Simulation summary

HSE06 on r2SCAN geometries run on amorphous form of InGaZnO4, O atom (bonded to 3 In and 1 Ga; 3.82 Å from the defect) at interstitial H (charge +1; as a hydroxyl; nearest metals Zn at 2.2 Å, Ga at 2.3 Å, In at 2.4 Å, In at 2.6 Å and Zn at 2.7 Å) (remark: such values missed their lab check; a learned potential made the glass; the sign means little, as η is near 1) finished: quadrupole coupling C_Q of ¹⁷O = 1.18 MHz